Calculated properties

a-In2O3 with interstitial O, site relaxing to a peroxide at q = 0, d(O–In) = 2.16, 2.22 Å on the first O and 2.11, 2.33, 2.53 Å on the second by HSE06 (relaxed in HSE06) (remark: a learned potential made the glass; not checked against measurements, and a related check on crystals missed; one site in one model) -> effective correlation energy U_eff -0.72 eV
H interstitial near where Al2O3 meets the (0001) face of Al0.25Ga0.75N, a-Al2O3/Al0.25Ga0.75N(0001) (Ga face) interface 1, 1.2 Å into the a-Al2O3, 1 O bonded at q = +1, 1 Al bonded at q = -1 by HISS (remark: one site in one model; the H stays a proton, with its electrons on the stack's own atoms; its depth differs with its charge; the same calculation in HSE06 missed its lab check) -> effective correlation energy U_eff at charge state 0 -1.09 eV
an interstitial O2 molecule in amorphous Ga-Zn oxide (Ga:Zn = 5:1), at a site beside a void where it rests at charge 0 as a triplet O2 molecule, with O bonded to no metal, and O bonded to no metal by HSE06 (relaxed in HSE06) (remark: a learned potential made the glass; not checked against measurements, and a related check on crystals missed; one site in one model) -> effective correlation energy U_eff 0.47 eV
self-trapped holes (a peroxide at charge +2) in amorphous In-Zn oxide (In:Zn = 1:3), on atoms within a few Å of an O site at the top of the valence band, originally bonded to Zn at 1.91 Å, Zn at 1.93 Å, Zn at 1.97 Å, Zn at 2.18 Å by HSE06 (relaxed in HSE06) (remark: a learned potential made the glass; not checked against measurements, and a related check on crystals missed; one site in one model) -> effective correlation energy U_eff -0.37 eV
single N-for-O substitution in an amorphous oxide with cation composition In:Ga:Zn = 1:1:4, O site originally coordinated by three Zn at 1.91, 1.95 and 1.96 Å and one In at 2.18 Å by HSE (remark: a learned potential made the glass; not checked against measurements, and a related check on crystals missed; a single hole may be bound too weakly; one site in one model) -> effective correlation energy U_eff 0.54 eV
peroxo defect of charge +2 arising from hole self-trapping in noncrystalline Ga-Zn oxide (Ga:Zn molar ratio 1:2), on atoms within a few Å of an O site at the VBM, initial O–Zn bond lengths 1.86, 1.87 and 1.87 Å by HSE06 (relaxed in HSE06) (remark: a learned potential made the glass; not checked against measurements, and a related check on crystals missed; one site in one model; the holes would rather be in the valence band) -> effective correlation energy U_eff 0.52 eV
defect of charge +2 consisting of holes self-trapped as a peroxide in an amorphous oxide of indium, gallium and zinc in the atomic ratio 2:1:3, on atoms within a few Å of an O site at the top of the valence band, originally bonded to Ga at 1.98 Å, Zn at 2.02 Å, In at 2.22 Å, In at 2.30 Å by HSE06 (relaxed in HSE06) (remark: a learned potential made the glass; not checked against measurements, and a related check on crystals missed; one site in one model) -> effective correlation energy U_eff -0.54 eV
O vacancy close to the Si(001)/Si2N2O interface, 2.8 Å from interface 2 in a-Si2N2O, coordinated by 2 Si by r²SCAN (remark: one site in one model; the same calculation in HSE06 missed its lab check) -> effective correlation energy U_eff at charge state +1 -0.81 eV
P on In's site near the interface of HfO2 on In-terminated InP(001), 3.6 Å into the InP from interface 1, the upper cation-terminated (001) face of InP against HfO2, at a site bonded to 4 P by HSE (remark: one site in one model; includes a wider rearrangement of the stack; its depth differs with its charge; this method missed its lab check) -> effective correlation energy U_eff at charge state +1 -0.16 eV
single N-for-O substitution in an amorphous oxide with cation composition In:Ga:Zn = 1:2:1, at the position of a host O atom formerly bound to Ga (1.82 Å), Ga (1.85 Å) and Ga (2.09 Å) by r²SCAN (remark: a learned potential made the glass; not checked against measurements, and a related check on crystals missed; a single hole may be bound too weakly; one site in one model; includes a lasting rearrangement of the glass) -> effective correlation energy U_eff -0.43 eV
Si•(Si₂Ge) dangling bond near the HfO2/SiO2/Si0.75Ge0.25(001) interface with the Si0.75Ge0.25 held to the Si in-plane lattice, Si0.75Ge0.25 side, 0.5 Å from interface 1, i.e. the upper (001) face of Si0.75Ge0.25 meeting SiO2 by HISS (remark: one site in one model; the same calculation in HSE06 failed its lab check on Si and SiC) -> effective correlation energy U_eff at charge state 0 0.94 eV
N-for-O substitution in amorphous Ga-Zn oxide with 1 Ga to every 1 Zn, at the oxygen site bound to gallium at 1.84 and 1.89 Å and to zinc at 1.91 Å before defect formation by HSE06 (relaxed in HSE06) (remark: a learned potential made the glass; not checked against measurements, and a related check on crystals missed; one site in one model) -> effective correlation energy U_eff 0.39 eV
Si vacancy near the interface of SiO2 on the (0001) and (000-1) faces of 4H-SiC, 3.8 Å deep in 4H-SiC from interface 2, SiO2 on the (000-1) C face, 4-fold C-coordinated site by r²SCAN (remark: one site in one model; the defect moves or rebonds away from this site; the same calculation in HSE06 missed its lab check) -> effective correlation energy U_eff at charge state +1 0.74 eV, effective correlation energy U_eff at charge state 0 -0.28 eV, effective correlation energy U_eff at charge state -1 0.74 eV
interstitial H near the interface of amorphous Al2O3 on amorphous InGa3Zn2O8, 5.7 Å into the amorphous Al2O3 from interface 2, bonded to 1 O at charge +1, bonded to 2 Al at charge -1 by TASK (remark: one site in one model; its depth differs with its charge; the same calculation in HSE06 missed its lab check) -> effective correlation energy U_eff at charge state 0 -3.60 eV
S vacancy near the interface of an amorphous HfO2 layer on a WS2 monolayer, in monolayer WS2, 1.5 Å from interface 2, coordinated by 3 W by HISS (remark: one site in one model; the same calculation in HSE06 missed its lab check) -> effective correlation energy U_eff at charge state -1 0.80 eV
single N-for-O substitution in an amorphous oxide with cation composition In:Ga:Zn = 4:2:3, on O site, pre-defect bond distances 1.94 Å to Zn and 2.12/2.24/2.28 Å to In by HSE06 (relaxed in HSE06) (remark: a learned potential made the glass; not checked against measurements, and a related check on crystals missed; one site in one model) -> effective correlation energy U_eff -0.35 eV